Computed values

| crystal | functional | result |
|---|---|---|
| V3Ge/Si(111) interface | r2SCAN with HSE06 band edges | n-type barrier height 0.451 eV; p-type barrier height 0.668 eV |
| GaN(10-10) [P63mc]/ScTaO4(010) [P2/c] junction | r2SCAN+rVV10 | work of separation (WoS) 1.92 J/m²; shortest interfacial contact distance 1.96 angstrom; interface dipole (ID) 0.609 eV |
| CaF2(110) [Fm-3m] on top of MgSc2S4(110) [Fd-3m] | r2SCAN+rVV10 with HSE06 band edges | E_v(CaF2) - E_v(MgSc2S4) -4.12 eV; E_c(CaF2) - E_c(MgSc2S4) 2.77 eV |
| MgF2(100) [P42/mnm] on top of AlAs(100) [F-43m] | r2SCAN+rVV10 with HSE06 band edges | E_v(MgF2) - E_v(AlAs) -6.42 eV; E_c(MgF2) - E_c(AlAs) 1.23 eV |